Calculated properties

crystal  symmetry  theory  result
Sc$_8$CoZn$_2$  #12  r2SCAN  Sc–Co nearest-neighbor distance 2.65 Å; Sc–Zn nearest-neighbor distance 2.66 Å
Ca2RhSnGe  C2/m  r2SCAN  Rh–Ge nearest-neighbor distance 2.49 Å; Rh–Sn nearest-neighbor distance 2.63 Å; Ca–Rh nearest-neighbor distance 3.10 Å; Ca–Ge nearest-neighbor distance 3.11 Å
AgCuCl$_6$  #2  r2SCAN+rVV10  distance between nearest chlorine atoms 2.00 Å; Cu–Cl nearest-neighbor distance 2.26 Å; Ag–Cl nearest-neighbor distance 2.43 Å
Mn$_2$Nb$_3$VO$_{12}$  #7  r2SCAN+U  V–O nearest-neighbor distance 1.66 Å; Nb–O nearest-neighbor distance 1.81 Å; Mn–O nearest-neighbor distance 2.11 Å
Ba$_3$CuGa$_4$  #59  r2SCAN  Cu–Ga nearest-neighbor distance 2.56 Å; Ba–Cu nearest-neighbor distance 3.15 Å
La$_3$SI$_7$  #156  r2SCAN+rVV10  La–S nearest-neighbor distance 2.76 Å; La–I nearest-neighbor distance 3.18 Å
VNi2Pt2  C2/m  r2SCAN  distance between nearest nickel atoms 2.52 Å; Ni–Pt nearest-neighbor distance 2.57 Å; V–Ni nearest-neighbor distance 2.57 Å
Na$_2$UPo$_3$  #12  r2SCAN+rVV10  U–Po nearest-neighbor distance 3.15 Å; Na–Po nearest-neighbor distance 3.20 Å
Rb$_2$LiGaAs$_2$  #72  r2SCAN+rVV10  Ga–As nearest-neighbor distance 2.54 Å; Li–As nearest-neighbor distance 2.74 Å; Rb–As nearest-neighbor distance 3.41 Å
Ba2BiAlO6  R-3m  r2SCAN  Al–O nearest-neighbor distance 1.94 Å; Bi–O nearest-neighbor distance 2.06 Å; Ba–O nearest-neighbor distance 2.87 Å
Rb$_3$InNp$_2$S$_6$  #12  r2SCAN+rVV10  In–S nearest-neighbor distance 2.71 Å; Np–S nearest-neighbor distance 2.83 Å; Rb–S nearest-neighbor distance 3.29 Å
CaCu$_2$O$_4$  #57  r2SCAN  Cu–O nearest-neighbor distance 1.81 Å; Ca–O nearest-neighbor distance 2.33 Å
Zr2Fe2Al  Cmmm  r2SCAN  distance between nearest iron atoms 2.34 Å; Fe–Al nearest-neighbor distance 2.68 Å; Zr–Fe nearest-neighbor distance 2.68 Å
Cs$_3$La$_2$YO$_6$  #12  r2SCAN  Y–O nearest-neighbor distance 2.34 Å; La–O nearest-neighbor distance 2.47 Å; Cs–O nearest-neighbor distance 3.08 Å
MgTi$_2$Ir$_5$B$_2$  #127  r2SCAN  Ir–B nearest-neighbor distance 2.15 Å; Mg–Ir nearest-neighbor distance 2.61 Å; Ti–B nearest-neighbor distance 2.61 Å
HoCdRhO$_4$  #74  r2SCAN  Rh–O nearest-neighbor distance 2.08 Å; Cd–O nearest-neighbor distance 2.12 Å; Ho–O nearest-neighbor distance 2.21 Å